Pt on Al's site in GaAlSb2 (P-4m2) (an ordered alloy) was studied in r²SCAN+rVV10 (remark: this charge state isn't settled), where its platinum Bader net charge at a total defect charge of 0 equals -0.78 e and its platinum Bader net charge at a total defect charge of -1 equals -0.83 e.